GFN1-xTB (tight binding) run on MoSSe in P-3m1, P-3m1 order with 25% unlike pairs (remark: doubtful: it relaxed to a cell whose proportions differ from the given one's by over 8%) finished: relative energy vs. the P-6m2 ordering with 30% heteroatomic pairs = 19.99 meV/atom
r²SCAN+D3(BJ) run on TaPI in P3m1 finished: relative energy vs. the P-6m2 ordering with 30% heteroatomic pairs = -176.9 meV/atom